Crystal & Space group & Case & Functional & κ_L along a [W/(m K)] & Lattice thermal conductivity along the b axis [W/(m K)] & κ_lat (c axis) [W/(m K)] \\
\hline
Ga5P3Te3 & Pmm2 & at 300 K & r²SCAN+rVV10 & 12 & 5.4 & 5.6 \\